Calculated properties

Within r2SCAN+rVV10, BaSrAuI (space group R3m) is found to have an electron effective mass of 0.22 m_e.

Within r2SCAN, Li2Sr3 (space group P4_2/mnm) is found to have an interband ε2 (0.5 eV) of 96, an interband ε2 (0.75 eV) of 36, an interband ε2 (1 eV) of 18, an interband ε2 (1.25 eV) of 9.5, an interband ε2 (1.5 eV) of 5.5 and an interband ε2 (2 eV) of 2.4.

Mg2Pd3Zn6 (space group P-1) was studied in r2SCAN, where its interband ε2 (0.5 eV) equals 82, its interband ε2 (0.75 eV) equals 48, its interband ε2 (1 eV) equals 34, its interband ε2 (1.25 eV) equals 27, its interband ε2 (1.5 eV) equals 21 and its interband ε2 (2 eV) equals 14.

Within r2SCAN+U, MgFeGe2O6 (space group C2/c) is found to have a field gradient Vzz (Ge) of -10.9 ×10²¹ V/m², a field gradient's asymmetry (Ge) of 0.46, a quadrupole coupling size (Ge) of 51.8 MHz and a highest NQR line (Ge) of 8.49 MHz.

Within r2SCAN, Mg3Pt2Ag (space group P4/mmm) is found to have a reflectance (450 nm) of 64 %, a reflectance (550 nm) of 68 %, a reflectance (633 nm) of 74 % and a reflectance (650 nm) of 75 %.

Cu2MnZr8(PO4)12 (space group P-1) was studied in r2SCAN+U, where its energy above hull equals 12 meV/atom and its density equals 3.36 g/cm³.

Ag3(CO3)2 (space group P-1) was studied in r2SCAN+rVV10, where its elastic constant (C24) equals 14.6 GPa, its elastic constant (C25) equals 3.0 GPa, its elastic constant (C26) equals 12.4 GPa, its elastic constant (C34) equals 22.4 GPa, its elastic constant (C35) equals 6.0 GPa and its elastic constant (C36) equals 21.6 GPa.

Within r2SCAN+rVV10 shifted to the HSE06 gap, BaAg2ZrBr8 (space group P-1) is found to have a refractive index at long wavelengths of 2.03, an electronic permittivity of 4.11, a refractive index at 589 nm of 2.13, a birefringence at long wavelengths of 0.076, a birefringence at 589 nm of 0.111 and a Abbe number of 11.